First-principles data

amorphous InGaZnO4 (cooled at 3 K/ps), Zn atom (bonded to 3 O and 1 H; to 4 O without the defect; 2.04 Å from the defect) at interstitial H (charge -1; as H on metal; nearest metals Ga at 1.6 Å, Zn at 2.0 Å, Ga at 2.7 Å, Ga at 2.8 Å and Zn at 3.0 Å) by DFT (r2SCAN) (remark: not checked against measurements; a learned potential made the glass; usually not the lowest form at this charge; without the cell's charged background, about 0.2 eV higher per unit of positive charge; with the core hole its sign may differ) => initial-state contribution to the Zn 1s binding energy shift from the average over Zn atoms in the defect-free film 0.53 eV, ΔE_B(Zn 1s, initial state) with respect to the same site in the defect-free cell 0.17 eV